Computed values

At the optB88-vdW level, AlB2N3 in Imm2 shows a calculated smallest direct gap of 3.501 eV.

According to AM05+SOC, zinc-blende SnC in F-43m has a calculated band gap of 0.8 eV.

According to GGA-PBEsol, rhombohedral InGa3BBi5 in R3m (keeping the InGa3BSb5 lattice) (remark: without LO-TO splitting) has a highest zone-center phonon frequency of 512 cm-1.

According to MACE-MPA-0 (machine-learned potential), tetragonal AgLaMgSi2 in I-4m2 has an elastic constant C44 of 52.94 GPa, a Poisson's ratio (Hill average) of 0.236, a longitudinal speed of sound in a polycrystal of 5.204 km/s, a transverse speed of sound in a polycrystal of 3.060 km/s and an elastic Debye temperature of 369.1 K.